DFT results

bare Pt(111), surface Pt atom (bonded to 9 Pt, and to Si of the adsorbate; 0.1 Å above the adsorbate-free surface's top heavy atom) beside the adsorbed product of the step SiH4 → SiH3* + H*, coverage 0.94 per nm²
functional: r2SCAN ΔSCF on r2SCAN+rVV10 geometries
remark: its lab check passed, but had no case like this; the program warned about the relaxation's electronic state; the product may have lower forms
Pt 4f7/2 core-level binding energy relative to EF (calibrated against one experimental peak): 71.49 eV
XPS chemical shift of Pt 4f7/2 from the substrate component: 0.43 eV
initial-state Pt 4f7/2 chemical shift referenced to the substrate signal: -0.07 eV
core-hole screening contribution to the Pt 4f7/2 BE shift relative to the substrate signal: 0.50 eV